{"formula": "HfNi₄Ga", "sg": "Cmmm, orthorhombic", "xc": "r²SCAN", "density of states within about 0.2 eV of the Fermi level [states/eV per atom]": 0.622, "Drude plasma energy (mean over directions) [eV]": 4.709, "resistivity times mean free path, ρλ (mean over directions) [10⁻¹⁶ Ω m²]": 9.960}
{"formula": "MgSc3Ag2", "sg": "P4/mmm", "xc": "LDA+SOC", "density of states within about 0.2 eV of the Fermi level [states/eV per atom]": 1.076}